| compound | symmetry | theory | result |
|---|---|---|---|
| Pd5Si | C2/m | DFT (r2SCAN) | average Bader volume per Pd atom 15.5 Å³; average Bader volume per Si atom 10.0 Å³ |
| C14H15FN2O2S | P-1 | r2SCAN+rVV10 | average Bader volume per C atom 9.1 Å³; average Bader volume per H atom 5.9 Å³; average Bader volume per O atom 15.1 Å³; average Bader volume per N atom 13.2 Å³; average Bader volume per S atom 31.4 Å³; average Bader volume per F atom 15.3 Å³ |
| CrPd2 | Pnma | DFT (r2SCAN) | average Bader volume per Cr atom 10.9 Å³; average Bader volume per Pd atom 16.7 Å³ |
| CrVSe4 | P2/m | r2SCAN+rVV10 | average Bader volume per Cr atom 10.1 Å³; average Bader volume per V atom 9.7 Å³; average Bader volume per Se atom 25.8 Å³ |
| Hg4BaK | Imm2 | DFT (r2SCAN) | average Bader volume per K atom 21.6 Å³; average Bader volume per Ba atom 29.8 Å³; average Bader volume per Hg atom 33.9 Å³ |
| Al4Ca3Si6 | P-3m1 | DFT (r2SCAN) | average Bader volume per Ca atom 14.3 Å³; average Bader volume per Al atom 8.0 Å³; average Bader volume per Si atom 33.1 Å³ |
| GaTbRb2Si4O12 | C2/c | DFT (r2SCAN) | average Bader volume per Rb atom 26.7 Å³; average Bader volume per Tb atom 14.1 Å³; average Bader volume per Ga atom 8.6 Å³; average Bader volume per Si atom 2.8 Å³; average Bader volume per O atom 17.4 Å³ |
| PuPO4 monazite | - | r2SCAN+U | average Bader volume per Pu atom 17.3 Å³; average Bader volume per P atom 2.7 Å³; average Bader volume per O atom 13.5 Å³ |
| Mg4InGa | C2/m | DFT (r2SCAN) | average Bader volume per Mg atom 9.4 Å³; average Bader volume per In atom 46.7 Å³; average Bader volume per Ga atom 42.8 Å³ |
| Ti11Ni4 | P42/mnm | DFT (r2SCAN) | average Bader volume per Ti atom 13.0 Å³; average Bader volume per Ni atom 19.8 Å³ |
| RuYP | P-62m | DFT (r2SCAN) | average Bader volume per Y atom 13.5 Å³; average Bader volume per Ru atom 18.5 Å³; average Bader volume per P atom 18.9 Å³ |
| Zn5Rb2Sb4 | Cmcm | r2SCAN+rVV10 | average Bader volume per Rb atom 26.9 Å³; average Bader volume per Zn atom 17.6 Å³; average Bader volume per Sb atom 36.6 Å³ |
| LuKO2 | R-3m | DFT (r2SCAN) | average Bader volume per K atom 17.9 Å³; average Bader volume per Lu atom 12.1 Å³; average Bader volume per O atom 15.4 Å³ |
| ScCu9Sn2 | R-3m | DFT (r2SCAN) | average Bader volume per Sc atom 11.7 Å³; average Bader volume per Cu atom 13.2 Å³; average Bader volume per Sn atom 20.0 Å³ |
| Mn2K3S4 | C2/c | r2SCAN+rVV10 | average Bader volume per K atom 21.1 Å³; average Bader volume per Mn atom 13.2 Å³; average Bader volume per S atom 34.6 Å³ |
| CaSHBr | P6_3mc | r2SCAN+rVV10 | average Bader volume per Ca atom 13.9 Å³; average Bader volume per H atom 6.8 Å³; average Bader volume per S atom 34.1 Å³; average Bader volume per Br atom 41.5 Å³ |
| Pd4ScLa | Cmcm | DFT (r2SCAN) | average Bader volume per La atom 22.8 Å³; average Bader volume per Sc atom 10.6 Å³; average Bader volume per Pd atom 20.3 Å³ |
| C10H11N3O3 | Cc | r2SCAN+rVV10 | average Bader volume per C atom 9.3 Å³; average Bader volume per H atom 5.0 Å³; average Bader volume per O atom 16.6 Å³; average Bader volume per N atom 13.1 Å³ |
| Am2Be2GeO7 | P-42_1m | DFT (r2SCAN) | average Bader volume per Be atom 1.4 Å³; average Bader volume per Am atom 17.3 Å³; average Bader volume per Ge atom 7.3 Å³; average Bader volume per O atom 13.6 Å³ |
| TiNiIr2 | P4/mmm | DFT (r2SCAN) | average Bader volume per Ti atom 8.3 Å³; average Bader volume per Ni atom 10.8 Å³; average Bader volume per Ir atom 17.2 Å³ |
| C5H8O3 | C2/c | r2SCAN+rVV10 | average Bader volume per C atom 7.3 Å³; average Bader volume per H atom 6.2 Å³; average Bader volume per O atom 14.9 Å³ |
| ScLaBa3S6 | R-3c | r2SCAN+rVV10 | average Bader volume per Ba atom 26.6 Å³; average Bader volume per La atom 22.3 Å³; average Bader volume per Sc atom 10.0 Å³; average Bader volume per S atom 31.3 Å³ |
| ZnCu3Sr2As4 | P-4m2 | DFT (r2SCAN) | average Bader volume per Sr atom 18.2 Å³; average Bader volume per Cu atom 14.6 Å³; average Bader volume per Zn atom 14.7 Å³; average Bader volume per As atom 24.0 Å³ |
| RhSr2SbO6 | P2_1/c | DFT (r2SCAN) | average Bader volume per Sr atom 15.4 Å³; average Bader volume per Rh atom 11.8 Å³; average Bader volume per Sb atom 8.8 Å³; average Bader volume per O atom 12.4 Å³ |